- NaCu2(SO4)2(OH)·H2O [Cm]: r2SCAN meta-GGA electron m* (∥ b) 11 m_0, effective electron mass at 7° to the a direction 50 m_0
- Ba2Ir3Sn5 [Ibam]: r2SCAN meta-GGA enthalpy of formation -0.51 eV/atom
- Ag2MnAlTe4 [I-4]: r2SCAN+rVV10 mean Bader effective charge Q_B of Ag 0.15 e, mean Bader effective charge Q_B of Mn 0.94 e, mean Bader effective charge Q_B of Al 1.98 e, mean Bader effective charge Q_B of Te -0.81 e
- MnTiTeO6 [P-31c]: r2SCAN+U average volume per atom 11.7 A^3/atom
- Sc3Ru5Si2 [P4/mbm]: r2SCAN meta-GGA enthalpy of formation -0.69 eV/atom
- YNi2Al3 [P6/mmm]: r2SCAN meta-GGA mean Bader effective charge Q_B of Y 1.67 e, mean Bader effective charge Q_B of Ni -2.51 e, mean Bader effective charge Q_B of Al 1.11 e
- K2IrBr2Cl4 [I4/mmm]: HSE06 hybrid DFT calculated minimum direct energy gap 1.20 eV
- Fe5SiB2 [I4/mcm]: r2SCAN meta-GGA density of electronic states at ε_F 0.52 per eV per atom
- LaAu11Zn [C2/m]: r2SCAN meta-GGA ρλ product along the least favorable axis 25.5 ×10⁻¹⁶ Ω m²
- Sr2NiTeO6 [P21/c]: r2SCAN+U V_zz at the Sr nucleus -3.66 ×10²¹ V/m², EFG asymmetry parameter η at the Sr site 0.47, modulus of the strontium nuclear quadrupole coupling e²Qq/h 27.0 MHz, Sr NQR frequency ν_NQR (highest line) 4.41 MHz, V_zz at the Ni nucleus 0.199 ×10²¹ V/m², EFG asymmetry parameter η at the Ni site 0.84
- Mn3NiAl4 [P4/mmm]: r2SCAN meta-GGA fractional change in magnetic moment per fractional change in volume 1.26, bulk modulus (K) 103 GPa
- Ni2ZnGa [Fm-3m]: r2SCAN meta-GGA NN Ni–Ga separation 2.48 Å, NN Ni–Zn separation 2.48 Å